Task: estimate the r²SCAN+rVV10 result for w-ZnO:Cd with Cd at 50% of cation sites (stress-free, one quasi-random Zn24Cd24O48 cell) (remark: not checked against measurements).
Answer: a-axis lattice constant 3.419 Å and cell length c 5.404 Å